| formula | space group | measured | functional | remark | result |
|---|---|---|---|---|---|
| Nb6C5N | #162 | - | DFT-PBEsol | - | crystallographic density Dx 8.040 g/cm3; average distance from each atom to its closest neighbor 2.212 Å; a-axis lattice constant 5.320 Å; lattice constant c 5.322 Å; average bond length from N to its 6 closest atoms 2.226 Å; average bond length from C to its 6 closest atoms 2.215 Å |
| BaAlBTiO6 | #146 | - | DFT-PBE | - | crystallographic density Dx 3.920 g/cm3; average distance from each atom to its closest neighbor 1.727 Å; a-axis lattice constant 5.048 Å; lattice constant c 18.37 Å; average bond length from B to its 3 closest atoms 1.415 Å; average bond length from Al to its 3 closest atoms 1.829 Å |
| ordered Mo0.5W0.5Si2 | #65 | - | DFT-PBEsol | - | crystallographic density Dx 8.139 g/cm3; average distance from each atom to its closest neighbor 2.591 Å; a-axis lattice constant 4.523 Å; lattice parameter b 7.822 Å; lattice constant c 4.523 Å; average bond length from W to its 10 closest atoms 2.608 Å |
| tin carbide | #12 | - | DFT-PBE | - | crystallographic density Dx 6.398 g/cm3; average distance from each atom to its closest neighbor 1.888 Å; average bond length from Sn to its 3 closest atoms 2.236 Å |
| ordered RbAuI0.5Cl2.5 | #1 | - | DFT-r2SCAN | - | crystallographic density Dx 4.581 g/cm3; average distance from each atom to its closest neighbor 2.571 Å; a-axis lattice constant 7.139 Å; lattice parameter b 7.200 Å; lattice constant c 7.974 Å; avg. NN distance (I) 2.668 Å |
| CsRb3Se6 | Cm | - | DFT-PBEsol | - | crystallographic density Dx 4.324 g/cm3; average distance from each atom to its closest neighbor 2.818 Å; a-axis lattice constant 11.03 Å; lattice parameter b 7.697 Å; lattice constant c 7.809 Å; conventional unit cell angle β 90.71 ° |
| TeSe3 | #229 | - | DFT-PBEsol | - | crystallographic density Dx 6.309 g/cm3; average distance from each atom to its closest neighbor 2.884 Å; a-axis lattice constant 5.768 Å; average bond length from Te to its 6 closest atoms 2.884 Å; average bond length from Se to its 6 closest atoms 2.884 Å |
| Y3LuO3S3 | #6 | - | DFT-PBEsol | - | crystallographic density Dx 5.356 g/cm3; average distance from each atom to its closest neighbor 2.357 Å; a-axis lattice constant 6.348 Å; lattice parameter b 3.726 Å; lattice constant c 7.706 Å; conventional unit cell angle β 94.73 ° |
| TlInBi2F8 | Cm | - | DFT-PBE | - | crystallographic density Dx 5.505 g/cm3; average distance from each atom to its closest neighbor 2.299 Å; a-axis lattice constant 8.058 Å; lattice parameter b 8.123 Å; lattice constant c 8.195 Å; conventional unit cell angle β 90.15 ° |
| fcc cobalt | - | density 8.8 g/cm³ (fcc, 298 K) | DFT-PBEsol | doubtful | crystallographic density Dx 9.309 g/cm3 |
| CsBa3 intermetallic | #225 | - | DFT-PBEsol | - | crystallographic density Dx 3.486 g/cm3; average distance from each atom to its closest neighbor 4.384 Å; a-axis lattice constant 10.12 Å; average bond length from Ba to its 8 closest atoms 4.384 Å; average bond length from Cs to its 8 closest atoms 4.384 Å |
| ordered Zn0.75Cd0.25S | #215 | - | DFT-PBE | - | crystallographic density Dx 4.219 g/cm3; average distance from each atom to its closest neighbor 2.391 Å; a-axis lattice constant 5.561 Å; average bond length from Zn to its 4 closest atoms 2.372 Å |
| KNaSb2O6 | R3 | - | DFT-PBEsol | - | crystallographic density Dx 4.581 g/cm3; average distance from each atom to its closest neighbor 2.094 Å; a-axis lattice constant 5.387 Å; lattice constant c 17.38 Å; average bond length from Na to its 6 closest atoms 2.602 Å; average bond length from K to its 6 closest atoms 2.648 Å |
| AgBiSeS | #10 | - | DFT-PBEsol | - | crystallographic density Dx 7.865 g/cm3; average distance from each atom to its closest neighbor 2.773 Å; average bond length from Se to its 6 closest atoms 2.832 Å; average bond length from S to its 6 closest atoms 2.828 Å |
| Ba2SiGe3 | Imm2 | - | DFT-PBEsol | - | crystallographic density Dx 5.399 g/cm3; average distance from each atom to its closest neighbor 2.743 Å; a-axis lattice constant 4.635 Å; lattice parameter b 4.767 Å; lattice constant c 14.49 Å; average bond length from Ge to its 3 closest atoms 2.580 Å |
| ordered Y2Al0.5Ga0.5N3 | #146 | - | DFT-PBEsol | - | crystallographic density Dx 4.938 g/cm3; average distance from each atom to its closest neighbor 2.045 Å; a-axis lattice constant 6.376 Å; lattice constant c 15.37 Å; average bond length from Al to its 4 closest atoms 2.001 Å; average bond length from Ga to its 4 closest atoms 2.064 Å |
| In4AlGaSb6 | Pm | - | DFT-r2SCAN | - | crystallographic density Dx 5.376 g/cm3; average distance from each atom to its closest neighbor 2.741 Å; a-axis lattice constant 7.868 Å; lattice parameter b 4.542 Å; lattice constant c 11.12 Å; conventional unit cell angle β 90.06 ° |
| Lu4SO5 | #5 | - | DFT-r2SCAN | - | crystallographic density Dx 8.892 g/cm3; average distance from each atom to its closest neighbor 2.200 Å; a-axis lattice constant 9.992 Å; lattice parameter b 5.863 Å; lattice constant c 6.512 Å; conventional unit cell angle β 127.4 ° |
| Ga4PN3 | Cm | - | DFT-r2SCAN | - | crystallographic density Dx 5.290 g/cm3; average distance from each atom to its closest neighbor 1.834 Å; a-axis lattice constant 11.58 Å; lattice parameter b 3.337 Å; lattice constant c 5.802 Å; conventional unit cell angle β 99.80 ° |
| ordered Y2Hf0.5Zr0.5SiO7 | #8 | - | DFT (LDA) | - | crystallographic density Dx 4.867 g/cm3; average distance from each atom to its closest neighbor 1.843 Å; a-axis lattice constant 11.21 Å; lattice parameter b 9.052 Å; lattice constant c 6.763 Å; conventional unit cell angle β 115.8 ° |
| BaPbSr2Sn4O12 | #123 | - | DFT-PBEsol | - | crystallographic density Dx 7.230 g/cm3; average distance from each atom to its closest neighbor 2.205 Å; a-axis lattice constant 5.776 Å; lattice constant c 8.169 Å; average bond length from Ba to its 12 closest atoms 2.914 Å; average bond length from Pb to its 12 closest atoms 2.909 Å |
| CaRh2O4 (calcium rhodium oxide) | #227 | - | DFT-PBE | - | crystallographic density Dx 5.752 g/cm3; average distance from each atom to its closest neighbor 2.100 Å; a-axis lattice constant 8.945 Å; average bond length from Ca to its 4 closest atoms 2.237 Å |
| Si2GeC | #156 | - | DFT-PBE | - | crystallographic density Dx 3.782 g/cm3; average distance from each atom to its closest neighbor 2.048 Å; average bond length from C to its 4 closest atoms 2.030 Å; average bond length from Ge to its 4 closest atoms 2.315 Å |
| AlInGa2S6 | R3 | - | DFT-PBEsol | - | crystallographic density Dx 4.187 g/cm3; a-axis lattice constant 6.224 Å; lattice constant c 16.80 Å; average bond length from In to its 6 closest atoms 2.605 Å; average bond length from Al to its 6 closest atoms 2.413 Å |
| Li2Ga2SO3 | #7 | - | DFT-PBEsol | - | crystallographic density Dx 3.850 g/cm3; average distance from each atom to its closest neighbor 1.942 Å; a-axis lattice constant 5.382 Å; lattice parameter b 5.508 Å; lattice constant c 8.563 Å; conventional unit cell angle β 127.5 ° |
| ZrVS8 (zirconium vanadium sulfide) | #89 | - | DFT-PBEsol | - | crystallographic density Dx 3.662 g/cm3; average distance from each atom to its closest neighbor 2.219 Å; a-axis lattice constant 5.397 Å; lattice constant c 6.206 Å; average bond length from S to its 3 closest atoms 2.405 Å |
| beta-germanium nitride | - | a = 8.028, c = 3.077 Å (β); Ge3N4 (hexagonal): density 5.25 g/cm³ (powder, 298 K) | DFT-PBEsol | - | crystallographic density Dx 5.246 g/cm3; average distance from each atom to its closest neighbor 1.837 Å; a-axis lattice constant 8.057 Å; lattice constant c 3.085 Å; average bond length from Ge to its 4 closest atoms 1.841 Å |
| Na3AgI4 (sodium silver iodide) | #215 | - | DFT-PBE | - | crystallographic density Dx 3.287 g/cm3; average distance from each atom to its closest neighbor 2.965 Å; a-axis lattice constant 7.019 Å; average bond length from Ag to its 4 closest atoms 2.889 Å; average bond length from Na to its 4 closest atoms 3.093 Å |
| Hf3ScGa2Al2 intermetallic | #12 | - | DFT-PBE | - | crystallographic density Dx 8.549 g/cm3; average distance from each atom to its closest neighbor 2.962 Å; a-axis lattice constant 10.18 Å; lattice parameter b 6.060 Å; lattice constant c 6.059 Å; conventional unit cell angle β 126.5 ° |
| ordered BeBr0.5Cl1.5 | #8 | - | PBE+D3(BJ) | - | crystallographic density Dx 2.421 g/cm3; average distance from each atom to its closest neighbor 2.053 Å; a-axis lattice constant 11.30 Å; lattice parameter b 5.260 Å; lattice constant c 5.297 Å; conventional unit cell angle β 117.1 ° |
| YCo4Ni | Cmmm | - | DFT-PBEsol | - | crystallographic density Dx 8.068 g/cm3; average distance from each atom to its closest neighbor 2.446 Å; a-axis lattice constant 4.735 Å; lattice parameter b 8.580 Å; lattice constant c 3.884 Å; average bond length from Ni to its 6 closest atoms 2.453 Å |
| Ge6SnC | #8 | - | DFT-PBEsol | - | crystallographic density Dx 5.629 g/cm3; average distance from each atom to its closest neighbor 2.262 Å; a-axis lattice constant 6.736 Å; lattice parameter b 11.70 Å; lattice constant c 12.73 Å; conventional unit cell angle β 90.71 ° |